Calculated properties

With r²SCAN+rVV10 shifted to the HSE06 gap, we obtain for MgSe (R-3m) an onset of direct absorption at 1 per μm of 3.54 eV, a calculated onset above band gap of 0.20 eV, an onset of direct absorption at 10 per μm of 4.62 eV, a direct absorption at 589 nm of 0.00 per μm and an efficiency of an ideal solar cell 0.5 μm thick by direct absorption of 1.0 %. With r²SCAN shifted to the HSE06 gap, we obtain for SnCaS3 (R-3) an onset of direct absorption at 1 per μm of 2.95 eV, a calculated onset above band gap of 0.29 eV, an onset of direct absorption at 10 per μm of 3.10 eV, a direct absorption at 589 nm of 0.00 per μm and an efficiency of an ideal solar cell 0.5 μm thick by direct absorption of 5.1 %. Calculations on Li2CdI4 (I-4) with r²SCAN+rVV10 shifted to the HSE06 gap yield an onset of direct absorption at 1 per μm of 3.99 eV, a calculated onset above band gap of 0.03 eV, an onset of direct absorption at 10 per μm of 4.51 eV, a direct absorption at 589 nm of 0.00 per μm and an efficiency of an ideal solar cell 0.5 μm thick by direct absorption of 0.0 %. With r²SCAN shifted to the HSE06 gap, we obtain for Sr3UO14Te4 (C2/c) an onset of direct absorption at 1 per μm of 4.00 eV, a calculated onset above band gap of 0.29 eV, an onset of direct absorption at 10 per μm of 5.26 eV, a direct absorption at 589 nm of 0.00 per μm and an efficiency of an ideal solar cell 0.5 μm thick by direct absorption of 0.1 %. With r²SCAN shifted to the HSE06 gap, we obtain for Ta2Gd2O7Cl2 (C2/m) an onset of direct absorption at 1 per μm of 4.78 eV, a calculated onset above band gap of 0.15 eV, an onset of direct absorption at 10 per μm of 5.54 eV, a direct absorption at 589 nm of 0.00 per μm and an efficiency of an ideal solar cell 0.5 μm thick by direct absorption of 0.0 %. Calculations on AgMnScCl6 (P-31c) with r²SCAN+U shifted to the HSE06 gap yield an onset of direct absorption at 1 per μm of 4.29 eV, a calculated onset above band gap of 0.18 eV, an onset of direct absorption at 10 per μm of 4.49 eV, a direct absorption at 589 nm of 0.00 per μm and an efficiency of an ideal solar cell 0.5 μm thick by direct absorption of 0.0 %. Calculations on SrCoF4 (Ama2) with r²SCAN+U shifted to the HSE06 gap yield an onset of direct absorption at 1 per μm of 6.11 eV, a calculated onset above band gap of 1.13 eV, an onset of direct absorption at 10 per μm of 7.28 eV, a direct absorption at 589 nm of 0.00 per μm and an efficiency of an ideal solar cell 0.5 μm thick by direct absorption of 0.0 %. Calculations on Ta2ZnO6 (C2/m) with r²SCAN shifted to the HSE06 gap yield an onset of direct absorption at 1 per μm of 5.80 eV, a calculated onset above band gap of 0.17 eV, an onset of direct absorption at 10 per μm of 6.25 eV, a direct absorption at 589 nm of 0.00 per μm and an efficiency of an ideal solar cell 0.5 μm thick by direct absorption of 0.0 %. Calculations on C6H8BaN6O8 (P-1) with r²SCAN+rVV10 shifted to the HSE06 gap yield an onset of direct absorption at 1 per μm of 6.08 eV, a calculated onset above band gap of 0.05 eV, an onset of direct absorption at 10 per μm of 6.19 eV, a direct absorption at 589 nm of 0.00 per μm and an efficiency of an ideal solar cell 0.5 μm thick by direct absorption of 0.0 %. With r²SCAN+rVV10 shifted to the HSE06 gap, we obtain for C12H12CuN2O6S (C2/c) an onset of direct absorption at 1 per μm of 4.28 eV, a calculated onset above band gap of 0.74 eV, an onset of direct absorption at 10 per μm of 4.76 eV, a direct absorption at 589 nm of 0.00 per μm and an efficiency of an ideal solar cell 0.5 μm thick by direct absorption of 0.1 %. Calculations on NaPuMoO8S (I-4) with r²SCAN shifted to the HSE06 gap yield an onset of direct absorption at 1 per μm of 2.95 eV, a calculated onset above band gap of 0.16 eV, an onset of direct absorption at 10 per μm of 3.86 eV, a direct absorption at 589 nm of 0.00 per μm and an efficiency of an ideal solar cell 0.5 μm thick by direct absorption of 4.2 %. With r²SCAN shifted to the HSE06 gap, we obtain for AgCsF2 (Cmcm) an onset of direct absorption at 1 per μm of 4.14 eV, a calculated onset above band gap of 0.93 eV, an onset of direct absorption at 10 per μm of 6.71 eV, a direct absorption at 589 nm of 0.00 per μm and an efficiency of an ideal solar cell 0.5 μm thick by direct absorption of 0.0 %. With r²SCAN+U shifted to the HSE06 gap, we obtain for SrMnB2O6 (R-3) an onset of direct absorption at 1 per μm of 3.73 eV, a calculated onset above band gap of 0.03 eV, an onset of direct absorption at 10 per μm of 3.74 eV, a direct absorption at 589 nm of 0.00 per μm and an efficiency of an ideal solar cell 0.5 μm thick by direct absorption of 0.5 %. With r²SCAN shifted to the HSE06 gap, we obtain for ScBiO3 (R-3) an onset of direct absorption at 1 per μm of 3.45 eV, a calculated onset above band gap of 0.02 eV, an onset of direct absorption at 10 per μm of 4.32 eV, a direct absorption at 589 nm of 0.00 per μm and an efficiency of an ideal solar cell 0.5 μm thick by direct absorption of 1.4 %. Calculations on TiMgO3 perovskite (Pnma) with r²SCAN shifted to the HSE06 gap yield an onset of direct absorption at 1 per μm of 4.09 eV, a calculated onset above band gap of 0.10 eV, an onset of direct absorption at 10 per μm of 4.30 eV, a direct absorption at 589 nm of 0.00 per μm and an efficiency of an ideal solar cell 0.5 μm thick by direct absorption of 0.0 %. With r²SCAN shifted to the HSE06 gap, we obtain for Tm2Ba3O5Cl2 (I4/mmm) (remark: 4f levels left out) an onset of direct absorption at 1 per μm of 6.14 eV, a calculated onset above band gap of 0.89 eV, an onset of direct absorption at 10 per μm of 6.48 eV, a direct absorption at 589 nm of 0.00 per μm and an efficiency of an ideal solar cell 0.5 μm thick by direct absorption of 0.0 %. Calculations on PaInTl2F8 (I-4m2) with r²SCAN shifted to the HSE06 gap yield an onset of direct absorption at 1 per μm of 3.62 eV, a calculated onset above band gap of 0.06 eV, an onset of direct absorption at 10 per μm of 3.66 eV, a direct absorption at 589 nm of 0.00 per μm and an efficiency of an ideal solar cell 0.5 μm thick by direct absorption of 0.8 %. Calculations on C2H8N6O2 (Pna21) with r²SCAN+rVV10 shifted to the HSE06 gap yield an onset of direct absorption at 1 per μm of 6.87 eV, a calculated onset above band gap of 0.12 eV, an onset of direct absorption at 10 per μm of 7.05 eV, a direct absorption at 589 nm of 0.00 per μm and an efficiency of an ideal solar cell 0.5 μm thick by direct absorption of 0.0 %. With r²SCAN+rVV10 shifted to the HSE06 gap, we obtain for C12H12ClCuN4O4S4 (P-1) an onset of direct absorption at 1 per μm of 3.23 eV, a calculated onset above band gap of 0.04 eV, an onset of direct absorption at 10 per μm of 3.27 eV, a direct absorption at 589 nm of 0.00 per μm and an efficiency of an ideal solar cell 0.5 μm thick by direct absorption of 2.6 %. Calculations on NaRaScSi2O7 (P21/m) with r²SCAN shifted to the HSE06 gap yield an onset of direct absorption at 1 per μm of 6.69 eV, a calculated onset above band gap of 0.48 eV, an onset of direct absorption at 10 per μm of 6.93 eV, a direct absorption at 589 nm of 0.00 per μm and an efficiency of an ideal solar cell 0.5 μm thick by direct absorption of 0.0 %. Calculations on CuC2N8·H2O (C2/c) with r²SCAN shifted to the HSE06 gap yield an onset of direct absorption at 1 per μm of 4.41 eV, a calculated onset above band gap of 0.03 eV, an onset of direct absorption at 10 per μm of 4.48 eV, a direct absorption at 589 nm of 0.00 per μm and an efficiency of an ideal solar cell 0.5 μm thick by direct absorption of 0.0 %. Calculations on Cs2SeCl4 (I4/mmm) with r²SCAN+rVV10 shifted to the HSE06 gap yield an onset of direct absorption at 1 per μm of 4.74 eV, a calculated onset above band gap of 1.30 eV, an onset of direct absorption at 10 per μm of 4.77 eV, a direct absorption at 589 nm of 0.00 per μm and an efficiency of an ideal solar cell 0.5 μm thick by direct absorption of 0.4 %. With r²SCAN shifted to the HSE06 gap, we obtain for V2GdK2RbO8 (P-3m1) an onset of direct absorption at 1 per μm of 5.06 eV, a calculated onset above band gap of 0.12 eV, an onset of direct absorption at 10 per μm of 5.33 eV, a direct absorption at 589 nm of 0.00 per μm and an efficiency of an ideal solar cell 0.5 μm thick by direct absorption of 0.0 %. Calculations on C11H11BrN2O2S (P-1) with r²SCAN+rVV10 shifted to the HSE06 gap yield an onset of direct absorption at 1 per μm of 3.83 eV, a calculated onset above band gap of 0.03 eV, an onset of direct absorption at 10 per μm of 3.98 eV, a direct absorption at 589 nm of 0.00 per μm and an efficiency of an ideal solar cell 0.5 μm thick by direct absorption of 0.2 %.